Computed values

PBEsol gives a (100) slab of TiWSi2 (No. 31) (6.0 Å thick) an E_surf of 2.11 J/m².